Computed values

| formula | case | method | remark | nearest-neighbour N_ads–Ru_surf distance [Å] | maximum N-H bond length within the adsorbate [Å] | adsorbate N–N bond length [Å] |
|---|---|---|---|---|---|---|
| N<sub>2</sub>H<sub>4</sub>(ads) on O-precovered Ru(10-15) with an O areal density of 8.9 × 10^14 cm⁻² | A = 1.35 nm² | rev-vdW-DF2 | the layer rearranges into a higher form than its reference, and a lower one may exist; the search may have missed a lower arrangement of the layer | 2.16 | 1.06 | 1.46 |